{"compound": "C10H6N6O3", "space_group": "#2", "method": "r2SCAN+rVV10 shifted to the HSE06 gap", "index of refraction at 50° to the b-axis for a wavelength of 589 nm": 1.58, "real part of the refractive index at 589 nm with the electric field 27° off the a axis": 1.91, "index of refraction at 40° to the b-axis for a wavelength of 589 nm": 2.27}
{"compound": "KRbSe3", "space_group": "#36", "method": "r2SCAN+rVV10 shifted to the HSE06 gap", "index of refraction along a at a wavelength of 589 nm": 3.38, "real part of the refractive index for E ∥ b at 589 nm": 2.16, "index of refraction along c at a wavelength of 589 nm": 2.58}
{"compound": "KCd2Zn2As2P", "space_group": "R-3m", "method": "r2SCAN shifted to the HSE06 gap", "refractive index at 589 nm (E ⊥ c)": 3.98, "index of refraction along c at a wavelength of 589 nm": 3.64}
{"compound": "B2BaO6Zr", "space_group": "#148", "method": "r2SCAN shifted to the HSE06 gap", "refractive index at 589 nm (E ⊥ c)": 1.82, "index of refraction along c at a wavelength of 589 nm": 1.73}
{"compound": "AgBr6Na2Tl", "space_group": "#146", "method": "r2SCAN+rVV10 shifted to the HSE06 gap", "refractive index at 589 nm (E ⊥ c)": 2.90, "index of refraction along c at a wavelength of 589 nm": 3.27}
{"compound": "O7V3", "space_group": "#59", "method": "r2SCAN+U+rVV10 shifted to the HSE06 gap", "index of refraction along a at a wavelength of 589 nm": 2.71, "real part of the refractive index for E ∥ b at 589 nm": 2.23, "index of refraction along c at a wavelength of 589 nm": 2.43}
{"compound": "wurtz-stannite CdCu2S4Sn", "method": "r2SCAN shifted to the HSE06 gap", "index of refraction along a at a wavelength of 589 nm": 2.78, "real part of the refractive index for E ∥ b at 589 nm": 2.98, "index of refraction along c at a wavelength of 589 nm": 2.99}
{"compound": "Ba2CrO6Zr", "space_group": "#139", "method": "r2SCAN+U shifted to the HSE06 gap", "refractive index at 589 nm (E ⊥ c)": 2.44, "index of refraction along c at a wavelength of 589 nm": 2.20}
{"compound": "KV(SO4)2", "space_group": "C2/m", "method": "r2SCAN+U shifted to the HSE06 gap", "refractive index at 589 nm for light polarized almost perpendicular to the bc plane": 1.62, "refractive index (589 nm, 8° from c)": 1.67, "real part of the refractive index for E ∥ b at 589 nm": 1.68}
{"compound": "Rb2RhU3O12", "space_group": "R-3m", "method": "r2SCAN shifted to the HSE06 gap", "refractive index at 589 nm (E ⊥ c)": 2.34, "index of refraction along c at a wavelength of 589 nm": 2.18}
{"compound": "AsMgNaO4", "space_group": "#82", "method": "r2SCAN shifted to the HSE06 gap", "refractive index at 589 nm (E ⊥ c)": 1.56, "index of refraction along c at a wavelength of 589 nm": 1.55}
{"compound": "C8H6EuNO8", "space_group": "#2", "method": "r2SCAN+rVV10 shifted to the HSE06 gap", "index of refraction at 14° to the b-axis for a wavelength of 589 nm": 1.58, "real part of the refractive index at 589 nm with the electric field 25° off the a axis": 1.74, "refractive index (589 nm, 57° from c)": 1.97}